Simulation summary

Within RPBE//r2SCAN+rVV10, the reaction N(surface) + 3/2 F2(g) → 3 F(surface) + 1/2 N2(g) on initially bare (10-10) surface of GaN after replacing 3.0 N per nm² with 3 F each (surface unit cell of 0.99 nm²) (remark: not checked against measurements) is found to have a cumulative average reaction energy up to this coverage, starting from zero of -10.27 eV.